Calculated properties

r2SCAN predicts that Sc3CuAl3 [Imm2] has a calculated band-gap energy of 0.00 eV. r2SCAN+rVV10 predicts that C10H12S4 [P-1] has a calculated band-gap energy of 2.12 eV. r2SCAN+U predicts that RaFe2AmO5 [P4/nmm] has a calculated band-gap energy of 0.58 eV. HSE06 gives TlBaSCl [R3m] a calculated band-gap energy of 3.44 eV. r2SCAN+rVV10 gives ordered W0.25Mo0.75TeS [P-6m2] a calculated band-gap energy of 0.00 eV. HSE06 gives RbNpGeO5 [C2/c] a calculated band-gap energy of 3.25 eV. HSE06 predicts that Bi3SbTe2 [C2/c] has a calculated band-gap energy of 0.00 eV. HSE06 predicts that Na3Dy3PaS8 [R-3m] (remark: 4f levels left out) has a calculated band-gap energy of 1.72 eV. GW (G0W0@r2SCAN) gives NaBaBO3 [C2/m] a calculated band-gap energy of 6.68 eV. HSE06 gives CrPaO5 [C2] a calculated band-gap energy of 2.00 eV. HSE06 predicts that Al2GeSe4 [Cccm] has a calculated band-gap energy of 2.16 eV. HSE06 gives Rb4SnS4 [P-43n] a calculated band-gap energy of 3.67 eV. HSE06 predicts that NiCuSb [F-43m] has a calculated band-gap energy of 0.00 eV. HSE06 predicts that CaGeN2 [Pna21] has a calculated band-gap energy of 4.24 eV. r2SCAN predicts that LiAc2PtO6 [P2_1/c] has a calculated band-gap energy of 0.00 eV. HSE06 gives BaCu(CO3)F2 [Pbcm] a calculated band-gap energy of 3.99 eV. HSE06 predicts that LiAgHfSe3 [P2_1/m] has a calculated band-gap energy of 1.80 eV. r2SCAN gives RaSrHfSnO6 [F-43m] a calculated band-gap energy of 4.64 eV. HSE06 gives Rb2PtI2Cl4 [I4/mmm] a calculated band-gap energy of 1.51 eV. HSE06 gives Li2LaCeO2Se2 [P4mm] a calculated band-gap energy of 2.97 eV. r2SCAN gives BaMg2Au2 [I4/mmm] a calculated band-gap energy of 0.00 eV. HSE06 predicts that NbV2Se4 [C2/m] has a calculated band-gap energy of 0.76 eV. HSE06 predicts that Ba3Sc2NpO9 [P-3m1] has a calculated band-gap energy of 3.63 eV. r2SCAN+rVV10 predicts that Eu2HI2F [P-4m2] has a calculated band-gap energy of 1.04 eV.